First-principles data

clean (111) surface of aluminum, O atom (bonded to 3 Al of the surface) of the adsorbed product of the step OMe* → O* + CH3* (earlier: OMe is adsorbed alone), surface coverage 0.91 nm⁻² | r2SCAN+rVV10 (remark: the product may have lower forms) | bond length O-Al (to the surface): 1.83 Å | height above the adsorbate-free surface's top heavy atom: 0.8 Å